Calculated properties

Formula	Space group	Functional	Result
BaAg2Ge2	I4/mmm	r²SCAN	bulk modulus 64 GPa
Zn(H2PO4)2·2H2O	P21/c, no. 14	r²SCAN+rVV10	H–O nearest-neighbor distance 0.99 Å; P–O nearest-neighbor distance 1.51 Å; Zn–O nearest-neighbor distance 2.09 Å
Ta2NbMo3	P4/mmm	r²SCAN	5d-projected electron count per Ta site in the occupied bands 3.9; Ta 5d-band center vs. EF (occupied states) -2.07 eV; 4d-projected electron count per Nb site in the occupied bands 4.2; Nb 4d-band center vs. EF (occupied states) -2.04 eV; 4d-projected electron count per Mo site in the occupied bands 5.3; Mo 4d-band center vs. EF (occupied states) -1.98 eV
Ba2CaCrO6	Fm-3m, no. 225	r²SCAN	calculated smallest direct gap 0.77 eV
CsBiCo2Br8	R-3, no. 148	HSE	calculated smallest direct gap 3.42 eV; calculated band gap including spin-orbit coupling 2.83 eV
Pd2Cu3Ag2	C2/m	r²SCAN	Bader partial charge averaged over Pd sites -0.29 e; Bader partial charge averaged over Cu sites 0.17 e; Bader partial charge averaged over Ag sites 0.04 e
K3HgPb4	Pmmn, no. 59	r²SCAN	Hg–Pb nearest-neighbor distance 3.03 Å; K–Hg nearest-neighbor distance 3.39 Å
Cu2CdSnSe2S2	C2	r²SCAN	5p-projected electron count per Sn site in the occupied bands 2.0; 4p-projected electron count per Se site in the occupied bands 4.8; centroid of the occupied Se 4p PDOS (E_VBM = 0) -3.52 eV; 3p-projected electron count per S site in the occupied bands 4.9; centroid of the occupied S 3p PDOS (E_VBM = 0) -4.06 eV